Q: What does DFT-PBE give for the (11-20) facet of anti-CdI2-type disilver monofluoride (slab thickness = 6.1 Å)?
A: The surface energy is 0.6 J/m2.

Task: estimate the DFT-PBEsol result for the (110) surface of NbMo (Pm-3m) (6.8 Å film) (remark: doubtful: it includes the strain energy of another functional's geometry).
Answer: surface energy 3.0 J/m2

Task: estimate the DFT-PBEsol result for the (100) facet of Pd4S (tetrapalladium sulfide) (P-421c, no. 114) (slab thickness = 10.2 Å).
Answer: surface energy 1.7 J/m2

Task: estimate the SevenNet-0 (machine-learned potential) result for the (11-20) surface of Mg3P2 (P-3m1) (12.4 Å film).
Answer: surface energy 0.8 J/m2